Computed values

crystal & symmetry & method & result \\
\hline
TaNi2Al3 & P4/mmm & DFT (r2SCAN) & Ni–Al nearest-neighbor distance 2.47 angstrom; dNN(Ta–Ta) 2.86 angstrom \\
ThCo2As2 & P4/nmm, no. 129 & DFT (r2SCAN) & Co–As nearest-neighbor distance 2.33 angstrom; Th–Co nearest-neighbor distance 3.08 angstrom \\
CaNiAl3 & P21/m, no. 11 & DFT (r2SCAN) & Ni–Al nearest-neighbor distance 2.35 angstrom; Ca–Ni nearest-neighbor distance 3.01 angstrom \\
C17H17N3O2 & P-1, no. 2 & r2SCAN+rVV10 & C–H nearest-neighbor distance 1.08 angstrom; O–N nearest-neighbor distance 1.22 angstrom; C–N nearest-neighbor distance 1.30 angstrom; dNN(C–C) 1.36 angstrom \\
HfNi12Zn2Ga & P4/mmm, no. 123 & DFT (r2SCAN) & dNN(Ni–Ni) 2.48 angstrom; Ni–Ga nearest-neighbor distance 2.49 angstrom; Ni–Zn nearest-neighbor distance 2.49 angstrom; Hf–Ni nearest-neighbor distance 2.55 angstrom \\
RbTl2MoF6 & P21/c, no. 14 & r2SCAN+U & Mo–F nearest-neighbor distance 2.07 angstrom; Tl–F nearest-neighbor distance 2.72 angstrom; Rb–F nearest-neighbor distance 2.74 angstrom \\
Cu3(TeO3)2F2 & C2/m, no. 12 & r2SCAN+U+rVV10 & Te–O nearest-neighbor distance 1.83 angstrom; Cu–F nearest-neighbor distance 1.91 angstrom; Cu–O nearest-neighbor distance 1.91 angstrom \\
KLaTiS4 & P21/m, no. 11 & r2SCAN+rVV10 & Ti–S nearest-neighbor distance 2.24 angstrom; La–S nearest-neighbor distance 2.90 angstrom; K–S nearest-neighbor distance 3.19 angstrom \\
ordered Pa3PTe1.5S0.5 & C2/m, no. 12 & r2SCAN+rVV10 & Pa–S nearest-neighbor distance 2.72 angstrom; Pa–P nearest-neighbor distance 2.73 angstrom; Pa–Te nearest-neighbor distance 3.13 angstrom \\
GaSn2Bi & P4/mmm, no. 123 & r2SCAN+rVV10 & Ga–Bi nearest-neighbor distance 3.28 angstrom; dNN(Sn–Sn) 3.28 angstrom \\
ScPd5Al2 & I4/mmm, no. 139 & DFT (r2SCAN) & Pd–Al nearest-neighbor distance 2.55 angstrom; Sc–Pd nearest-neighbor distance 2.86 angstrom \\
RhTiRuO6 & P-31c, no. 163 & DFT (r2SCAN) & Ru–O nearest-neighbor distance 1.95 angstrom; Ti–O nearest-neighbor distance 1.95 angstrom; Rh–O nearest-neighbor distance 2.02 angstrom \\
La2Mn3Si5 & P-1, no. 2 & DFT (r2SCAN) & Mn–Si nearest-neighbor distance 2.39 angstrom; La–Si nearest-neighbor distance 3.07 angstrom \\
Ti2WSn & P4/mmm, no. 123 & DFT (r2SCAN) & Ti–Sn nearest-neighbor distance 2.82 angstrom; Ti–W nearest-neighbor distance 2.82 angstrom \\
Li4Mn3V(PO4)4 & Pm, no. 6 & r2SCAN+U & P–O nearest-neighbor distance 1.52 angstrom; Li–O nearest-neighbor distance 2.09 angstrom; Mn–O nearest-neighbor distance 2.13 angstrom; V–O nearest-neighbor distance 2.14 angstrom \\
Fe3B2 & P4/mbm, no. 127 & DFT (r2SCAN) & dNN(B–B) 1.80 angstrom; Fe–B nearest-neighbor distance 2.18 angstrom \\
Sc8RuSn2 & Immm & DFT (r2SCAN) & Sc–Ru nearest-neighbor distance 2.54 angstrom; Sc–Sn nearest-neighbor distance 3.11 angstrom; dNN(Sc–Sc) 3.16 angstrom \\
Ti4CP2 & Pbam, no. 55 & DFT (r2SCAN) & Ti–C nearest-neighbor distance 2.03 angstrom; Ti–P nearest-neighbor distance 2.45 angstrom \\
Mg4CuAu5 & P4/mmm, no. 123 & DFT (r2SCAN) & Cu–Au nearest-neighbor distance 2.71 angstrom; Mg–Au nearest-neighbor distance 2.79 angstrom \\
PbUF6 & Cmme & r2SCAN+U & U–F nearest-neighbor distance 2.21 angstrom; Pb–F nearest-neighbor distance 2.44 angstrom \\
NiPt2 & Immm, no. 71 & DFT (r2SCAN) & dNN(Pt–Pt) 2.65 angstrom; Ni–Pt nearest-neighbor distance 2.66 angstrom \\
La3Co4Ni2 & C2/m & DFT (r2SCAN) & dNN(Co–Co) 2.24 angstrom; Co–Ni nearest-neighbor distance 2.29 angstrom; La–Co nearest-neighbor distance 3.07 angstrom; La–Ni nearest-neighbor distance 3.09 angstrom \\
NiRhPdAl & F-43m, no. 216 & DFT (r2SCAN) & Ni–Pd nearest-neighbor distance 2.57 angstrom; Ni–Rh nearest-neighbor distance 2.57 angstrom; Rh–Al nearest-neighbor distance 2.57 angstrom \\
LiCr2S4 & Fd-3m, no. 227 & DFT (r2SCAN) & Li–S nearest-neighbor distance 2.33 angstrom; Cr–S nearest-neighbor distance 2.40 angstrom \\